First-principles data

| Compound | Case | Theory | Remark | Si-H bond distance [Å] | Si-N bond distance [Å] | Bond length from adsorbate Si to surface Si [Å] | Δz above the uppermost heavy atom of the adsorbate-free surface [Å] |
|---|---|---|---|---|---|---|---|
| clean Si(100)-p(2×2) with buckled dimers | Si atom (in C4H12NSi; bonded to 2 H and N, and to Si of the surface) of reacted SiH2(NEt2)2 (split into C4H12NSi (on Si) and C4H10N (on Si)), surface coverage 0.42 nm⁻² | r2SCAN+rVV10 | other products may be lower | 1.48 | 1.88 | 2.32 | 1.8 |